aqueous cleavage of the Si-Sb bond of SiH2(OH)-SbH2 (a cluster model of antimony-doped silicon) by acid hydrolysis with H3O⁺, 1 M etchant, 3 more waters treated explicitly, associative channel by ωB97M-V/SMD//B3LYP-D4 (remark: this method missed its lab check; no saddle was found, so a constrained structure stands in for it; probably too high, as the hydronium must stay beside the bond) -> Gibbs energy of the Si–O bond-forming transition state (TS2) at 25 °C measured from the reactants at infinite separation 97.3 kJ mol⁻¹
F-terminated m-ZrO2(-111) (18.0 F nm⁻²), reaction Zr(OCH3)2* + F* + CH3OH(g) → Zr(OCH3)3* + HF(g) at a top Zr atom (originally bonded to 6 F; already out on the surface, 6.4 Å from its lattice site), 1.33 nm² supercell with the surface rebuilt by rev-vdW-DF2//r2SCAN+rVV10 (remark: not checked against measurements; includes a rearrangement of the surface; the surface has many rebuilt forms, and lower ones may exist; the surface is metastable, as it has a lower form) -> reaction energy for uptake of the ligand 0.21 eV
gaseous BCl2(NiPr2), name: dichloro(diisopropylamino)borane by ωB97M-V//ωB97X-D3(BJ) -> cation relaxation energy (E_relaxed − E_neutral geometry) -0.58 eV
amorphous gallium-zinc oxide (1:1 Ga:Zn), Ga atom (bonded to 5 O; to 4 O without the defect; 3.82 Å from the defect) at interstitial H (charge -1; as a hydroxyl; nearest metals Zn at 2.6 Å, Ga at 2.6 Å, Zn at 2.7 Å, Zn at 2.8 Å and Ga at 2.9 Å) by DFT (r2SCAN) (remark: not checked against measurements; a learned potential made the glass; metals trap two of the electrons; without the cell's charged background, about 0.2 eV higher per unit of positive charge; with the core hole its sign may differ) -> initial-state contribution to the Ga 1s binding energy shift from the average over Ga atoms in the defect-free film 0.05 eV, initial-state Ga 1s core-level binding energy shift relative to the same atom in the defect-free structure -0.04 eV
zinc-blende cadmium(II) telluride (No. 216), Te vacancy, charge 0, atom: Cd with 1 Cd at 2.82 Å and 3 Te at 2.99 to 3.14 Å, 2.0 Å from the defect by r2SCAN ΔSCF (remark: such values missed their lab check, which had only other elements) -> ΔE_B(Cd 3d) relative to the perfect crystal -0.27 eV, initial-state contribution to the Cd 3d core-level shift relative to the perfect crystal -0.23 eV, final-state relaxation contribution to the Cd 3d BE shift from the perfect-lattice value -0.04 eV
La at the Σ5 (310)[001] symmetric tilt grain boundary in fcc Cu, one solute atom per 0.81 nm² by DFT (r2SCAN) (remark: this method missed its lab check) -> minimum segregation energy over all sites, relative to a substitutional site in bulk Cu (negative if bound) -2.64 eV
amorphous gallium-zinc oxide (2:1 Ga:Zn), O atom (bonded to 2 Ga and 1 Zn; to 2 Ga and 2 Zn without the defect; 3.10 Å from the defect) at interstitial H (charge -1; as H on metal; nearest metals Zn at 1.7 Å, Ga at 1.7 Å, Ga at 3.2 Å, Ga at 3.3 Å and Ga at 3.4 Å) by HSE06 on r2SCAN geometries (remark: such values missed their lab check; a learned potential made the glass; usually not the lowest form at this charge; includes a lasting rearrangement of the glass) -> ¹⁷O quadrupolar coupling constant C_Q 4.77 MHz
aqueous cleavage of the Si-Si bond of Si(OH)3-SiH2CH3 (a cluster model of carbon-doped silicon) by water, extra explicit H2O: 3, medium: pure water, mechanism: associative by LC-ωPBE-D3(BJ)/SMD//B3LYP-D4 (remark: this method missed its lab check) -> largest free energy barrier at 25 °C measured from the reactants or any preceding minimum 139.6 kJ mol⁻¹, log10 k (Eyring, per bond, k in s⁻¹, 25 °C, pure water) -11.7
ruthenia (No. 136), phosphorus trapped by the oxygen vacancy, P coordinated to 3 O, host Ru in off-lattice positions, vacancy formation energy included, P referenced to P2 gas and removed O to elemental O by RPBE on rescaled r2SCAN geometries (remark: not checked against measurements; run without spin, though r2SCAN would give the crystal moments) -> E_sol (no ZPE) 1.06 eV, ΔE_sol (with r2SCAN ZPE correction) 1.14 eV
clean Rh(111), reaction WF6 → WF5* + F* (dissociative adsorption), cell cross-section 0.99 nm² parallel to the surface by r2SCAN+rVV10 (remark: r2SCAN+rVV10's magnetism here may be an artefact; the saddle covers only part of the step; the saddle may be that of another motion) -> QTAIM (Bader) charge of the reacting W atom at the transition state 2.79 e, QTAIM (Bader) charge of the reacting F atom at the transition state -0.63 e
rhombohedral LaAlO3 (R-3c), vanadium (V, which isn't a vacancy) on Al's site, net spin 1 μB at charge +1 and 2 μB at charge 0 by hybrid DFT (HSE06) (remark: such values missed their lab check) -> reorganisation energy λ for q = +1, starting at the q = 0 equilibrium geometry 1.02 eV, Huang–Rhys factor for lattice relaxation after the charge-state change 0 → +1, evaluated in charge state +1 22, effective phonon energy ħΩ in charge state +1, along the +1/0 configuration coordinate 39 meV, reorganisation energy λ for q = 0, starting at the q = +1 equilibrium geometry 1.04 eV, Huang–Rhys factor for lattice relaxation after the charge-state change +1 → 0, evaluated in charge state 0 23, effective phonon energy ħΩ in charge state 0, along the +1/0 configuration coordinate 39 meV
4H-carborundum (No. 186), complex formed by substitutional P on the C site and substitutional Ti on the Si site, ground-state structure at each charge state q by DFT (r2SCAN) (remark: not checked against measurements) -> ε(+/0) − E_v 2.06 eV, dε(+1/0)/dP, referenced to the VBM 8 meV/GPa, pressure coefficient of the depth of the (+1/0) charge transition level below the conduction band edge -6 meV/GPa